Compound & Symmetry & Theory & me* [m₀] \\
\hline
Ag1 Cu3 O2 & Cmce, no. 64 & DFT-PBEsol & 0.89 \\
Ge4 O1 S1 Se1 Te1 & Pm, no. 6 & DFT (LDA) & 0.38 \\
ordered GaTe0.5Se0.5 & Cm, no. 8 & PBE+D3(BJ) & 0.19 \\
ordered Hf0.25Zr0.75SiC2 & Cm, no. 8 & DFT-PBEsol & 0.76 \\
ordered Ge1.5Sn1.5N4 & Pm, no. 6 & PBEsol+D3 & 0.17 \\
HfTiGeSiO8 & Pm & DFT-r2SCAN & 1.15 \\
C2 Ge1 O6 & C222, no. 21 & DFT-r2SCAN & 0.69 \\
Mg5ZnSi2O10 & C2/m & DFT-PBE & 0.37 \\